Computed values

compound, space group, system, functional, result
MoTa18Ge11, C2, (31-1) slab, DFT (r2SCAN), surface energy 1.78 J/m²
ZnSiF6, R-3, -, DFT (r2SCAN), electronic permittivity by r2SCAN 2.13
Li2Mn2Si2O7, Ama2, (110) surface, r²SCAN+U, surface energy 1.02 J/m²
Ni2Mg3La4, P2/m, -, r²SCAN+rVV10, formation energy -0.19 eV per atom
D019 GaFe3, -, "(0001) slab, slab: large", RPBE, adsorption energy of C by RPBE 2.09 eV; adsorption energy of O by RPBE -0.28 eV; adsorption energy of C less that of O by RPBE 2.364 eV
AlKSb4, Pnma, -, DFT (r2SCAN), bulk modulus 24 GPa
Y3SnTe2, C2/c, (131) surface, DFT (r2SCAN), work function 3.29 eV
Sc5Sb4S, I4/m, -, DFT (r2SCAN), density 5.17 g/cm³; energy above competing phases 40 meV/atom; cohesive energy 4.61 eV/atom; states at Fermi level 0.26 per eV per atom